With SCAN, we obtain for B2 Ba1 C4 [C2] an average volume per atom of 13 A^3/atom.
With DFT (r2SCAN), we obtain for ZnZrO₃ (zinc zirconate) [P2₁] a heat of formation of -2.9 eV per atom.
With DFT (r2SCAN), we obtain for Ge1 Mn2 [P4/nmm] a heat of formation of -0.2 eV per atom.
With r2SCAN+rVV10, we obtain for Au1 In1 S2 [Iba2] an average volume per atom of 23 A^3/atom.
Calculations on YAlB2O6 [C2/c] with DFT (r2SCAN) yield a bulk elastic modulus of 225 GPa.
Calculations on Bi1 Cs3 Hg2 Sn1 [P2₁/m] with DFT (r2SCAN) yield a heat of formation of -0.4 eV per atom.
Calculations on Fe1 Ga1 In1 N4 Y1 [Pmn2₁] with DFT (r2SCAN) yield a density ρ of 6.08 g cm⁻³, a formation energy with respect to competing phases of 87 meV atom⁻¹ and a cohesive energy of 4.78 eV per atom.
Calculations on PdHf2O6 [P212121] with DFT (r2SCAN) yield a heat of formation of -2.6 eV per atom.
With DFT (r2SCAN), we obtain for the Ca1 N2 Ti1(011) surface [Pmmn] a surface formation energy of 1.4 J/m^2.
Calculations on In1 Sb1 Si1 Sn1 [P4/nmm] with r2SCAN+rVV10 yield an average volume per atom of 27 A^3/atom.
With DFT (r2SCAN), we obtain for Al1 Ga3 Ge4 Li4 [P4̄m2] a magnetic moment of 0.0 μB per atom.
With r2SCAN+DMFT at 600 K with a fixed double counting, paramagnetic, we obtain for Co1 Fe7 Rh6 [P4/mmm] a DMFT-calculated electronic gap of the paramagnet of 0.0 eV, a largest single-axis instantaneous local moment from dynamical mean-field theory of 2.95 μ_B and a largest long-lived local moment along one axis in paramagnetic DMFT of 2.78 μ_B.
With DFT (r2SCAN), we obtain for Al2 Cu2 Ti1 Zr1 [I4̄2d] a heat of formation of -0.3 eV per atom.
With DFT (r2SCAN), we obtain for Hg1 Pt1 Rb2 [P3̄m1] an average volume per atom of 38 A^3/atom.
With PBEsol+DMFT at 600 K with a fixed double counting, we obtain for ThFeSi3 [I4mm] (double counting: fixed, bands: pbesol, kelvin: 600) a magnetic-ion character at the poorer band edge in DMFT, set to 0 if gapless or if a wide band determines the gap of 0.00 %.
Calculations on Ni2Pd3Au [P4mm] with DFT (r2SCAN) (remark: the magnetic order is undecided) yield a highest magnetic moment on any atom of 0.92 μ_B, a net magnetization of 0.00 T, a spin polarization ratio at the Fermi energy (absolute value) of 0.00 % and an energy change from FM to the most stable non-FM ordering of -1 meV per magnetic atom.